Crystal, System, Functional, Remark, Result
non-crystalline SiCN hydrogenated to 21 at.% H (cell formula Si46N32C26H28), "one CO molecule, at the limiting constriction of one cell, ringed by 9 Si, 4 C and 5 N atoms, centre 1.4 Å from the nearest atom of the unperturbed matrix, nearest contact O–H at 1.93 Å", transition-state theory on r2SCAN+rVV10, "not checked against measurements; the glass is a bond-switching model; for the intact gas, which may also react with the glass; uncertain by an order of magnitude or more; a real film may be far more permeable", decimal logarithm of the permeability P (mol m⁻¹ s⁻¹ Pa⁻¹) of that simulation cell in the dilute-gas limit at 25 °C -51.9; decimal logarithm of the permeability P (mol m⁻¹ s⁻¹ Pa⁻¹) of that simulation cell in the dilute-gas limit at 200 °C -38.5; decimal logarithm of the permeability P (mol m⁻¹ s⁻¹ Pa⁻¹) of that simulation cell in the dilute-gas limit at 400 °C -31.7
hydrogenated amorphous carbon (a-C:H) with 36% H (modelled as C96H54), "one Ar atom, at one cell's bottleneck, centred 1.6 Å from the nearest atom of the undisturbed glass, closest contact Ar to H 2.04 Å", transition-state theory on r2SCAN+rVV10, not checked against measurements; the glass is a bond-switching model; uncertain by an order of magnitude or more; a real film may be far more permeable, decimal logarithm of the permeability P (mol m⁻¹ s⁻¹ Pa⁻¹) of that simulation cell in the dilute-gas limit at 25 °C -53.9; decimal logarithm of the permeability P (mol m⁻¹ s⁻¹ Pa⁻¹) of that simulation cell in the dilute-gas limit at 200 °C -39.3; decimal logarithm of the permeability P (mol m⁻¹ s⁻¹ Pa⁻¹) of that simulation cell in the dilute-gas limit at 400 °C -31.9
"amorphous SiO2 of ordinary density, built by bond switching", one CH4 molecule, transition-state theory on r2SCAN on r2SCAN+rVV10 geometries, not checked against measurements; the glass is a bond-switching model; uncertain by an order of magnitude or more; a real film may be far more permeable, "log10 of the permeability coefficient in mol/(m·s·Pa) at infinite dilution and 25 °C, median over 5 simulation cells -45.0; log10 of the permeability coefficient in mol/(m·s·Pa) at infinite dilution and 200 °C, median over 5 simulation cells -34.0; log10 of the permeability coefficient in mol/(m·s·Pa) at infinite dilution and 400 °C, median over 5 simulation cells -28.4; log10 of the permeability coefficient in mol/(m·s·Pa) at infinite dilution and 900 °C, median over 5 simulation cells -22.7"
"silicon oxycarbide (amorphous, 9 at% C, 0 at% H, model formula Si42C10O64)", one H2O molecule, transition-state theory on r2SCAN+rVV10, "not checked against measurements; the glass is a bond-switching model; for the intact gas, which may also react with the glass; uncertain by an order of magnitude or more; a real film may be far more permeable; in some cells the gas only turns or shifts at the saddle, or the top is approximate, as no saddle converged", "log10 of the permeability coefficient in mol/(m·s·Pa) at infinite dilution and 200 °C, median over 5 simulation cells -16.1; log10 of the permeability coefficient in mol/(m·s·Pa) at infinite dilution and 400 °C, median over 5 simulation cells -15.8; log10 of the permeability coefficient in mol/(m·s·Pa) at infinite dilution and 900 °C, median over 5 simulation cells -15.3"
"phosphosilicate glass (P/Si molar ratio 0.125, simulated as Si32P4O74)", one H2 molecule, transition-state theory on rev-vdW-DF2 on r2SCAN+rVV10 geometries, not checked against measurements; the glass is a bond-switching model; uncertain by an order of magnitude or more; a real film may be far more permeable, "log10 of the permeability coefficient in mol/(m·s·Pa) at infinite dilution and 25 °C, median over 5 simulation cells -21.5; log10 of the permeability coefficient in mol/(m·s·Pa) at infinite dilution and 200 °C, median over 5 simulation cells -18.4; log10 of the permeability coefficient in mol/(m·s·Pa) at infinite dilution and 400 °C, median over 5 simulation cells -16.8; log10 of the permeability coefficient in mol/(m·s·Pa) at infinite dilution and 900 °C, median over 5 simulation cells -15.1"
OSG (SiCOH) with a Si-CH2-Si to Si-O-Si ratio of 1:3 (Si32C16O48H32 cell), "one Xe atom, single-cell bottleneck in a ring containing 8 silicon, 2 carbon and 6 oxygen atoms, center-to-nearest-atom distance 1.61 Å in the pristine glass, closest approach 2.93 Å between Xe and O", transition-state theory on r2SCAN+rVV10, not checked against measurements; the glass is a bond-switching model; uncertain by an order of magnitude or more; a real film may be far more permeable, decimal logarithm of the permeability P (mol m⁻¹ s⁻¹ Pa⁻¹) of that simulation cell in the dilute-gas limit at 200 °C -29.4; decimal logarithm of the permeability P (mol m⁻¹ s⁻¹ Pa⁻¹) of that simulation cell in the dilute-gas limit at 400 °C -24.9
FSG (SiOF) with 7 at.% F (modeled as Si36F8O68), one HF molecule, transition-state theory on rev-vdW-DF2 on r2SCAN+rVV10 geometries, not checked against measurements; the glass is a bond-switching model; uncertain by an order of magnitude or more; a real film may be far more permeable; in some cells the gas only turns or shifts at the saddle, "log10 of the permeability coefficient in mol/(m·s·Pa) at infinite dilution and 200 °C, median over 5 simulation cells -15.4; log10 of the permeability coefficient in mol/(m·s·Pa) at infinite dilution and 400 °C, median over 5 simulation cells -15.2; log10 of the permeability coefficient in mol/(m·s·Pa) at infinite dilution and 900 °C, median over 5 simulation cells -14.9"
non-crystalline SiBCN with 8 atom % H (represented by Si28B24N54C8H10), one H2 molecule, transition-state theory on rev-vdW-DF2 on r2SCAN+rVV10 geometries, "not checked against measurements; the glass is a bond-switching model; for the intact gas, which may also react with the glass; uncertain by an order of magnitude or more; a real film may be far more permeable", "log10 of the permeability coefficient in mol/(m·s·Pa) at infinite dilution and 25 °C, median over 5 simulation cells -21.9; log10 of the permeability coefficient in mol/(m·s·Pa) at infinite dilution and 200 °C, median over 5 simulation cells -18.7; log10 of the permeability coefficient in mol/(m·s·Pa) at infinite dilution and 400 °C, median over 5 simulation cells -17.0"
amorphous SiOₓ with x = 1.75 (modelled as Si40O70), "one H2O molecule, at one cell's bottleneck, in a ring of 7 Si and 5 O atoms, centred 1.97 Å from the nearest atom of the undisturbed glass, closest contact H to O 2.16 Å", transition-state theory on r2SCAN+rVV10, not checked against measurements; the glass is a bond-switching model; may hold only below about 10^3 Pa; uncertain by an order of magnitude or more; a real film may be far more permeable, decimal logarithm of the permeability P (mol m⁻¹ s⁻¹ Pa⁻¹) of that simulation cell in the dilute-gas limit at 25 °C -25.5
non-crystalline SiOCN with 11 atom % H (represented by Si40O40N18C10H14), "one Xe atom, at the limiting constriction of one cell, ringed by 9 Si, 2 C, 4 N and 3 O atoms, centre 1.67 Å from the nearest atom of the unperturbed matrix, nearest contact Xe–H at 2.48 Å", transition-state theory on r2SCAN+rVV10, not checked against measurements; the glass is a bond-switching model; may hold only below about 10^4 Pa; uncertain by an order of magnitude or more; a real film may be far more permeable, decimal logarithm of the permeability P (mol m⁻¹ s⁻¹ Pa⁻¹) of that simulation cell in the dilute-gas limit at 25 °C -58.6
glassy GeS2, one Ar atom, transition-state theory on rev-vdW-DF2 on r2SCAN+rVV10 geometries, "not checked against measurements; a learned potential made the glass; uncertain by an order of magnitude or more; a real film may be far more permeable; in some cells the top is approximate, as no saddle converged, or what the saddle joins is unconfirmed, or the barrier is only a lower bound for its path", "log10 of the permeability coefficient in mol/(m·s·Pa) at infinite dilution and 25 °C, median over 5 simulation cells -24.2; log10 of the permeability coefficient in mol/(m·s·Pa) at infinite dilution and 200 °C, median over 5 simulation cells -20.3; log10 of the permeability coefficient in mol/(m·s·Pa) at infinite dilution and 400 °C, median over 5 simulation cells -18.4"
non-crystalline SiCN hydrogenated to 39 at.% H (cell formula Si36N22C28H54), "one CH4 molecule, bottleneck in one amorphous cell, ringed by 13 Si, 10 C and 3 N atoms, centred 1.67 Å from the closest atom of the unperturbed matrix, shortest contact d(H–H) = 1.75 Å", transition-state theory on r2SCAN+rVV10, not checked against measurements; the glass is a bond-switching model; uncertain by an order of magnitude or more; a real film may be far more permeable, decimal logarithm of the permeability P (mol m⁻¹ s⁻¹ Pa⁻¹) of that simulation cell in the dilute-gas limit at 25 °C -29.9; decimal logarithm of the permeability P (mol m⁻¹ s⁻¹ Pa⁻¹) of that simulation cell in the dilute-gas limit at 200 °C -24.4; decimal logarithm of the permeability P (mol m⁻¹ s⁻¹ Pa⁻¹) of that simulation cell in the dilute-gas limit at 400 °C -21.5
amorphous Si4O5N2, "one NH3 molecule, at one cell's bottleneck, centred 2.31 Å from the nearest atom of the undisturbed glass, closest contact H to O 1.96 Å", transition-state theory on r2SCAN+rVV10, "not checked against measurements; a learned potential made the glass; may hold only below about 10^-3 Pa; one of the path's saddles is unconfirmed, so the barrier may be too low; uncertain by an order of magnitude or more; a real film may be far more permeable", decimal logarithm of the permeability P (mol m⁻¹ s⁻¹ Pa⁻¹) of that simulation cell in the dilute-gas limit at 25 °C -21.5
non-crystalline SiO2 with 1 mol of OH per 6 mol of Si (simulation cell Si36O75H6), "one HF molecule, bottleneck of one cell, ring = 11 Si + 11 O, d(bottleneck center–nearest atom) = 1.67 Å in the unperturbed host, guest–host d_min = 1.47 Å for H···O", transition-state theory on r2SCAN+rVV10, not checked against measurements; the glass is a bond-switching model; may hold only below about 10^1 Pa; uncertain by an order of magnitude or more; a real film may be far more permeable, decimal logarithm of the permeability P (mol m⁻¹ s⁻¹ Pa⁻¹) of that simulation cell in the dilute-gas limit at 25 °C -18.2
organosilica glass (SiCOH) with Si:CH3 = 3:2 (model composition Si27C18O45H54), "one Kr atom, bottleneck geometry for a single cell: centre to nearest atom of the empty glass 2.53 Å, shortest guest–glass separation Kr···H 2.77 Å", transition-state theory on r2SCAN+rVV10, not checked against measurements; the glass is a bond-switching model; uncertain by an order of magnitude or more; a real film may be far more permeable, decimal logarithm of the permeability P (mol m⁻¹ s⁻¹ Pa⁻¹) of that simulation cell in the dilute-gas limit at 25 °C -17.4; decimal logarithm of the permeability P (mol m⁻¹ s⁻¹ Pa⁻¹) of that simulation cell in the dilute-gas limit at 200 °C -16.1; decimal logarithm of the permeability P (mol m⁻¹ s⁻¹ Pa⁻¹) of that simulation cell in the dilute-gas limit at 400 °C -15.3
methyl-terminated OSG (SiCOH) with Me/Si ≈ 0.33 (Si30C10O55H30 cell), one HCl molecule, transition-state theory on PBE0-D3(BJ) on r2SCAN+rVV10 geometries, "not checked against measurements; the glass is a bond-switching model; may hold only below about 10^5 Pa; uncertain by an order of magnitude or more; a real film may be far more permeable; in some cells one of the path's saddles is unconfirmed, so the barrier may be too low, or the top is approximate, as no saddle converged, or what the saddle joins is unconfirmed, or a lower path may be missing", "log10 of the permeability coefficient in mol/(m·s·Pa) at infinite dilution and 25 °C, median over 5 simulation cells -23.4"
B- and P-doped silica glass with B:P:Si = 3:2:14 (simulated as Si28B6P4O75), one HF molecule, transition-state theory on PBE0-D3(BJ) on r2SCAN+rVV10 geometries, "not checked against measurements; the glass is a bond-switching model; may hold only below about 10^1 Pa; for the intact gas, which may also react with the glass; uncertain by an order of magnitude or more; a real film may be far more permeable", "log10 of the permeability coefficient in mol/(m·s·Pa) at infinite dilution and 25 °C, median over 5 simulation cells -16.3"
amorphous SiN:H containing 20 at.% hydrogen (modeled as Si44N62H26), one H2O molecule, transition-state theory on rev-vdW-DF2 on r2SCAN+rVV10 geometries, "not checked against measurements; the glass is a bond-switching model; may hold only below about 10^1 Pa; for the intact gas, which may also react with the glass; may be too low, as a cell with no path isn't counted; uncertain by an order of magnitude or more; a real film may be far more permeable; in some cells the gas reacts beyond the saddle", "log10 of the permeability coefficient in mol/(m·s·Pa) at infinite dilution and 25 °C, median over 4 simulation cells -40.2"
amorphous ZrO2, one Ar atom, transition-state theory on PBE0-D3(BJ) on r2SCAN+rVV10 geometries, "not checked against measurements; a learned potential made the glass; uncertain by an order of magnitude or more; a real film may be far more permeable; in some cells a lower path may be missing, or what the saddle joins is unconfirmed, or the barrier is only a lower bound for its path", "log10 of the permeability coefficient in mol/(m·s·Pa) at infinite dilution and 25 °C, median over 5 simulation cells -104.6; log10 of the permeability coefficient in mol/(m·s·Pa) at infinite dilution and 200 °C, median over 5 simulation cells -71.3; log10 of the permeability coefficient in mol/(m·s·Pa) at infinite dilution and 400 °C, median over 5 simulation cells -54.4"
amorphous BN with sp² bonding, "one HF molecule, bottleneck of one cell, ring = 9 B + 9 N, d(bottleneck center–nearest atom) = 2.15 Å in the unperturbed host, guest–host d_min = 1.45 Å for H···N", transition-state theory on r2SCAN+rVV10, "not checked against measurements; the glass is a bond-switching model; for the intact gas, which may also react with the glass; uncertain by an order of magnitude or more; a real film may be far more permeable", decimal logarithm of the permeability P (mol m⁻¹ s⁻¹ Pa⁻¹) of that simulation cell in the dilute-gas limit at 200 °C -16.3; decimal logarithm of the permeability P (mol m⁻¹ s⁻¹ Pa⁻¹) of that simulation cell in the dilute-gas limit at 400 °C -15.9
organosilicate glass (SiCOH) with one methyl group to each Si (modelled as Si22C22O33H66), "one Ar atom, at one cell's bottleneck, centred 1.78 Å from the nearest atom of the undisturbed glass, closest contact Ar to H 2.56 Å", transition-state theory on r2SCAN+rVV10, not checked against measurements; the glass is a bond-switching model; uncertain by an order of magnitude or more; a real film may be far more permeable, decimal logarithm of the permeability P (mol m⁻¹ s⁻¹ Pa⁻¹) of that simulation cell in the dilute-gas limit at 25 °C -21.6; decimal logarithm of the permeability P (mol m⁻¹ s⁻¹ Pa⁻¹) of that simulation cell in the dilute-gas limit at 200 °C -18.7; decimal logarithm of the permeability P (mol m⁻¹ s⁻¹ Pa⁻¹) of that simulation cell in the dilute-gas limit at 400 °C -17.2